Computed values

Calculations on hexagonal Sc₆MnAs₂(10-10) in P-62m (6.2 Å thin film) with r²SCAN yield an average nearest-neighbour interatomic distance of 2.680 angstrom, a height difference between the highest and lowest nuclei in the film of 4.674 angstrom and a minimum atomic pair distance r_min of 2.580 angstrom.
Calculations on the (001) surface of Ti4In2C in I41/amd (6.4 Å film) with HSE yield a DOS within ~0.2 eV of EF of 0.515 states/eV per atom.
Calculations on tetragonal Hf₂Ge(100) in I4/mcm (13.1 Å thin film) with optPBE-vdW (remark: doubtful: it includes the strain energy of another functional's geometry) yield a surface formation energy of 2.47 J/m².
With PET-MAD-S 1.6+D3(BJ) (machine-learned potential), we obtain for tetragonal Fr₂SnI₄ in I4/mmm an arithmetic mean of the Voigt and Reuss shear moduli of 5.35 GPa, a VRH Young's modulus of 14.18 GPa, an elastic stiffness constant C11 of 32.99 GPa, an elastic stiffness constant C12 of 3.77 GPa, an elastic stiffness constant C13 of 5.74 GPa and an elastic stiffness constant C33 of 26.07 GPa.
Calculations on a neutral Mo vacancy (site 2 of 2) in tetragonal MgMo₄Ir₅ in P4/mmm (40-atom simulation cell, with respect to the elemental phases) with r²SCAN yield a formation energy E_f of 3.08 eV.
Calculations on tetragonal Mg₂CdZn₂S₅(100) in I-4m2 (5.9 Å thin film) with r²SCAN yield an IP of 6.15 eV.
With GGA-PBEsol, we obtain for vanadium incorporated on the Mo sublattice in tetragonal NdTlMo₂O₈ in P4/nnc (1 out of 4) a cell spin magnetic moment of 5 Bohr magnetons and a highest spin magnetic moment among all atomic sites of 2.548 Bohr magnetons.
With DFT-LDA, we obtain for trigonal Mg₂Ti₄CN(11-20) in P-3m1 (7.6 Å thin film) (remark: doubtful: it includes the strain energy of another functional's geometry) a surface formation energy of 2.23 J/m².
Calculations on monoclinic Sc₂AlNbO₇(010) in Cm (4.4 Å thin film) with HSE yield a calculated smallest valence-to-conduction band gap at the same k-point of 5.057 eV.
With rev-vdW-DF2, we obtain for the (10-10) surface of HfTiSi in P-62m (6.0 Å film) (remark: doubtful: it includes the strain energy of another functional's geometry) a surface formation energy of 2.68 J/m².
Calculations on a neutral Sb vacancy in SbP in P-1 (36-atom cell) with r2SCAN+D3(BJ) (remark: doubtful: the cells may differ in a second way, such as a distortion that only some of them made, so their differences needn't come from the stated change) yield a DOS within ~0.4 eV of EF of 0.141 states/eV per atom.
With GGA-PBEsol, we obtain for a neutral Al-on-Ni antisite (site 2 of 3) in monoclinic CoPtNi₃Al₃ in Pm (24-atom simulation cell, with respect to the elemental phases) a formation energy E_f of 0.24 eV.
Calculations on Co incorporated on the B sublattice in rhombohedral SrB₂PtO₆ in R-3 (1 out of 8) with optB86b-vdW (remark: doubtful: it includes the strain energy of another functional's geometry) yield a substitution energy E_sub of 4.67 eV.
With GGA-PBEsol, we obtain for a neutral Zr vacancy in orthorhombic CsUZrTe₅ in Pmma (supercell size: 32 atoms) a DOS within ~0.4 eV of EF of 0.961 states/eV per atom, a DOS spin polarization near EF of 62.25 %, a cell spin magnetic moment of 5.251 Bohr magnetons and a highest spin magnetic moment among all atomic sites of 1.621 Bohr magnetons.
Calculations on a neutral Hf vacancy (next to 5 Co, 7 Cr and 4 Hf) in orthorhombic HfCrCo in Amm2 (36-atom simulation cell, with respect to the elemental phases) with GGA-PBEsol yield a formation energy E_f of 3.66 eV.
With HSE, we obtain for tetragonal Sr₂Ca₂Mg in I4/mmm a DOS within ~0.2 eV of EF of 0.927 states/eV per atom.
With SCAN+rVV10, we obtain for orthorhombic ScIn₂N₃ in Immm a me* of 0.15 mₑ.
Calculations on HgMg2SeSTe in Cm with GGA-PBEsol yield a ΔH_mix relative to HgMg₂Se₂Te (P3m1) and HgMg₂S₂Te (P3m1) of -1.615 meV per atom.
Calculations on tetragonal Fe₃Co₂Pt₇Ni₂ in P4/mmm with PET-OMat-S (machine-learned potential) yield an elastic stiffness constant C44 of 108.1 GPa and a ν (Hill average) of 0.274.
With DFT-LDA, we obtain for a (110) film of Pd₂AuBi (~9 Å thick, outermost Au replaced by Ag) (remark: doubtful) a DOS within ~0.2 eV of EF of 0.450 states/eV per atom.
Calculations on K2AuCoO4 in Amm2 with GGA-PBEsol yield an incompressibility of 36 GPa.
With r²SCAN, we obtain for a neutral vanadium vacancy (site 1 of 2) in triclinic Na₂SVO₄F₃ in P-1 (supercell size: 44 atoms) an average outward breathing displacement of the defect's nearest neighbours of 0.444 angstrom and a maximum host-atom displacement of 1.006 angstrom.
Calculations on a neutral Hg-on-In antisite in RbHg2InTe4 in I222 (32-atom cell, from the pure elements) with GGA-PBEsol yield a formation energy E_f of 1.40 eV.
With SG4, we obtain for a neutral Zr vacancy (15-fold site) in Zr2PdGe2 in C2/m (30-atom cell, from the pure elements) (remark: doubtful: it includes the strain energy of another functional's geometry) a formation energy E_f of 3.89 eV.